Computed values

## hydroxylated α-cristobalite SiO2(101) (single silanols, 4.9 OH/nm²), band of the Si-O stretch of OH bonded to Si (the higher in wavenumber of 2 such; one mode per cell) at the reacting site before the step O-Hf(C5H5)(NMe2)2* → O-HfH(C5H5)(NMe2)* + MeN=CH2 (earlier: HfCp(NMe2)3 binds at O-H and loses NMe2 as HNMe2), 1.6 nm² cell
PBEsol results
remark: not checked against measurements; rough, from few k-points
I_IR per cell (in-plane, x + y): 150 km/mol

## polar orthorhombic HfO2 (space group Pca2_1), Cr at an interstitial site (Cr_i), in the lowest form on its migration path
PBEsol results
remark: the supercell may bias an open shell's anisotropy; not checked against measurements
lowest principal value of the force dipole tensor at defect charge q = 0 (positive when it dilates the crystal): 11.9 eV
second-largest principal component of the elastic dipole tensor for charge state 0 (positive if the defect expands the lattice): 15.0 eV
largest eigenvalue of the defect force-dipole tensor at charge 0 (positive when the defect expands the lattice): 16.8 eV

## 6-atom Cu cluster on the bare IrO2(110) surface, lowest form found, unreacted with the surface
RPBE results
remark: the same calculation in r2SCAN+rVV10 missed its lab check; may include a change of the surface itself; the thin slab distorts
energy per atom to break the cluster up completely into isolated adatoms on the surface: 0.35 eV
energy required to detach a single atom from the cluster onto the bare surface as an isolated adatom: 0.15 eV

## amorphous In-Zn-O with In:Zn = 2:1, In atom (bonded to 6 O; 2.49 Å from the defect) at an O vacancy holding one H (charge -1; as H on metal; the missing O was bonded to 3 In and 1 Zn; nearest metals In at 1.9 Å, In at 2.1 Å, In at 2.6 Å, Zn at 2.7 Å and In at 2.9 Å)
r2SCAN results
remark: such values missed their lab check, which had only other elements; a learned potential made the glass; it may ionize in a larger cell; metals trap two of the electrons, and in HSE06 such forms are almost never as stable as charge +1
¹¹⁵In quadrupole coupling C_Q (eQV_zz/h): -200 MHz
asymmetry parameter η of the electric field gradient tensor: 0.22

## bare β-Si3N4(0001), N atom (bonded to 2 C and Ti) of intact adsorbed Ti(NMe2)4, coverage 0.67 per nm²
HSE06 ΔSCF on r2SCAN+rVV10 geometries results
remark: not checked against measurements; the surface is metastable, as it has a lower form; at best metastable, as a reacted form is lower; less sure, as electrons probably drifted into a level that the hole pulls down
N 1s core-level shift with respect to N bound to 2 C and Ti in gaseous Ti(NMe2)4: 2.17 eV

## SiH2Cl2 adsorbed on Si(111) with monolayer OH termination of the top Si atoms, coverage 0.87 per nm², intact
rev-vdW-DF2//r2SCAN+rVV10 results
remark: not checked against measurements; an idealized termination
adsorbate binding energy E_b (more negative = stronger binding): -0.36 eV

## amorphous In-Zn-O with In:Zn = 5:1, O atom (neighbours In at 2.08 Å (which has 6 O), In at 2.17 Å (6 O), In at 2.28 Å (5 O), In at 2.29 Å (6 O)), defect-free, quenched sample 7, 1 eV broadening, energy scale calibrated to ZnO's measured peak
r2SCAN with half a core hole results
remark: not checked against measurements; a learned potential made the glass
O K-edge XANES peak height (absolute cross section, peak 1 of 3): 1.28 Mb
peak absorption cross section at the oxygen K edge (2nd peak out of 3): 1.01 Mb
peak absorption cross section σ_peak at the oxygen K edge (3rd peak out of 3): 0.38 Mb

## clean Ir(111) surface, band of the Mo-Cl stretch of Cl bonded to Mo (one mode per cell) at the reacting site after the step MoO2Cl2 → MoO2Cl* + Cl*, 1.0 nm² cell
r2SCAN+rVV10 results
remark: not checked against measurements; the product may have lower forms
infrared band strength per cell for out-of-plane polarisation: 49 km/mol

## zircon-type HfSiO4, complex formed by a substitutional N impurity at the O site and a substitutional F impurity at the O site (NO–FO), charge +1, spin 1/2, about Cs symmetry, nucleus: Hf with 6 O at 2.03 to 2.23 Å, 1 N at 2.28 Å and 1 F at 2.31 Å, 2.28 Å from the atom with the most spin
HSE06 results
spin density integrated over the atom's Voronoi cell: -0.011 electrons
integrated p spin density inside the atomic PAW sphere: -0.001 electrons
d-projected spin magnetization within the atom's PAW sphere: -0.012 electrons

## hydroxylated monoclinic ZrO2(-111), with 4.5 bridging OH per nm², band of the Hf-O stretch of O bonded to Hf and Zr (one mode per cell) at the reacting site after the step O-HfCl3* + H2O → O-HfCl2(OH)* + HCl (earlier: HfCl4 binds at O-H and loses Cl as HCl), 1.3 nm² cell
r2SCAN+rVV10 results
remark: such values missed their lab check in r2SCAN+rVV10; the product may have lower forms
harmonic frequency: 712 1/cm

## NbP (space group I4_1md), isolated 1.09 nm thick (112) slab, 10 atomic layers, unlike faces with the top one Nb-terminated, with 3.4 Cl atoms/nm² adsorbed in an ordered layer on the top face
r2SCAN results
remark: magnetic here, unlike the bulk, perhaps spuriously; functionals differ widely on its moments
Fermi-level DOS normalized per conductor atom: 0.448 states/(eV atom)

## Cl/Ge(100)-(2×1) with Cl-Ge-Ge-Cl dimers, etch step (*Ge)2(*GeCl)GeCl + H2O(g) → (*Ge)2GeCl(OH) + *GeHCl (H2O breaking the Ge-Ge dimer bond), 1.28 nm² cell
rev-vdW-DF2//r2SCAN+rVV10 results
remark: r2SCAN+rVV10 missed its lab check on barriers
energy barrier from the adsorbed reactants to the transition state: 1.39 eV
overall activation energy (maximum energy increase from any state to any subsequent state): 1.39 eV

## bare Ag(111) surface, ordered monolayer of the phosphonic acid C12H27O3P (R-PO(OH)2 → RPO3* + H2, R = dodecyl), 3.47 molecules per nm², 1 per cell
rev-vdW-DF2 results
tail gauche bond count: 0 per cell
⟨N_bonds⟩ (molecule–surface): 6 per molecule
average length of the bonds between the molecule's oxygen and surface silver: 2.36 Å

## gaseous GaBr2, name: gallium dibromide
binary-encounter-Bethe (BEB) theory on G0W0 levels//ωB97X-D3(BJ) results
remark: this method missed its lab check
maximum total electron ionization cross section σ_max: 11.7 Å²

## alpha-Al2O3 (space group R-3c), interstitial Fe, in its lowest form at each charge
HSE06 results
remark: the spin is unsure; the supercell may bias an open shell's anisotropy; not checked against measurements
thermodynamic transition level ε(+2/+1) relative to the valence band maximum at a hydrostatic volumetric strain of -1.5%: 4.710 eV
thermodynamic transition level ε(+2/+1) relative to the valence band maximum at a hydrostatic volumetric strain of +1.5%: 4.625 eV
CTL (+2/+1) referenced to the valence band edge, -2% in-plane biaxial strain on (001): 4.791 eV
CTL (+2/+1) referenced to the valence band edge, +2% in-plane biaxial strain on (001): 4.308 eV
ε(+2/+1) − E_VBM under [100] uniaxial stress at -1% strain: 4.692 eV
ε(+2/+1) − E_VBM under [100] uniaxial stress at +1% strain: 4.601 eV

## surface reaction HCOOH(ads) → COOH(ads) + H(ads) on Mo(110) precovered with 2.3 ethylcyclopentadienyl groups per nm², 1.75 nm² cell
optB88-vdW//rev-vdW-DF2 results
remark: the same calculation in rev-vdW-DF2 missed its lab check on clean surfaces' barriers; the barrier may be far too high, as the path may not begin at the reactant's lowest pose; the clean surface's cell may differ in width
transition-state energy relative to that on the clean surface, both referenced to the gas phase: 0.18 eV

## a single Mn adatom on monolayer WSe2 under 3% of biaxial tension
transition-state theory on rev-vdW-DF2 with r2SCAN+rVV10's prefactor results
remark: the same calculation in r2SCAN+rVV10 missed its lab check on barriers; a closer site of lower spin may have been missed; only a scale, as the barrier is under 3 kT
rate constant k_hop(400 °C) per path, easiest direction: 3.1e+11 s⁻¹

## substitutional N on the O site plus added F near the a-SiO2/a-InGaZnO4 heterointerface (interface model 2), 1.5 Å into the amorphous InGaZnO4 from interface 1
HISS results
remark: one site in one model; shallow levels aren't counted; the defect moves or rebonds away from this site; includes a wider rearrangement of the stack; a more oxidized form may be more stable; its depth differs with its charge
charge state of lowest formation energy at the conduction band minimum of amorphous InGaZnO4: -1 e

## bixbyite Y2O3, complex formed by a substitutional Ge impurity at the Y site and a substitutional Al impurity at the Y site (GeY–AlY), charge -1, on the Y site with 6 O at 2.25 to 2.33 Å and the Y site with 6 O at 2.28 Å, atom: Ge with 3 O at 1.90 to 2.04 Å, part of the defect
r2SCAN ΔSCF results
remark: such values missed their lab check
Ge 2p core-level shift with respect to Ge_Y in the +1 charge state: -1.99 eV
initial-state contribution to the Ge 2p core-level shift relative to substitutional Ge on the Y site in charge state +1: -1.86 eV
Ge 2p XPS shift due to final-state effects (referenced to germanium substituting for yttrium in the +1 charge state): -0.13 eV

## ordered Ga0.25Al0.75P (space group P-43m), C at an interstitial site (C_i), an ordered alloy
DD-RSH-CAM results
remark: a lower state may be missing; this method missed its lab check
highest stable charge q: 2 e
lowest charge state that is stable: -2 e

## [La(H3SiO4)(H2O)7]²⁺(aq) ⇌ [La(H3SiO4)(OH)(H2O)6]⁺(aq) + H⁺(aq), ligand, in any protonation state: silicate
PBE0-D3(BJ)/SMD//B3LYP-D4 with no outer waters and a literature proton hydration energy results
remark: the same calculation in ωB97M-V/SMD missed its lab check; the method's mean absolute error on like measurements is 4.1 log units
pKa (25 °C): 11.6

## diamond(100)-(2×1), with one H on each dimer atom, after replacing 15.8 H per nm² by F, 1.01 nm² cell
rev-vdW-DF2//r2SCAN+rVV10 results
remark: r2SCAN+rVV10 missed its lab check on level shifts
ΔE_vac vs. the unmodified surface (referenced to the potential deep in the slab): 4.03 eV

## rutile SnO2 (space group P42/mnm), Pd on Sn's site, net spin 0 μB at charge 0 and 1 μB at charge -1
HSE06 + one-dimensional multiphonon theory results
remark: such values missed their lab check badly, and real capture can be far faster
direct multiphonon electron capture cross-section at room temperature, charge state 0: 2.7e-19 cm²
direct multiphonon electron capture cross-section at 150 K, charge state 0: 8.4e-21 cm²
direct multiphonon electron capture cross-section at 450 K, charge state 0: 2e-18 cm²
direct multiphonon electron capture coefficient at room temperature for the defect in charge state 0: 6.7e-12 cm³/s
activation energy of the electron capture cross-section near 300 K, charge state 0: 0.14 eV

## ordered Ga0.125Al0.875N (space group Cm), substitutional Ce impurity at the Ga site (CeGa), an ordered alloy
r2SCAN with HSE06 band edges results
remark: not checked against measurements
highest stable charge q: 1 e
lowest charge state that is stable: 0.00 e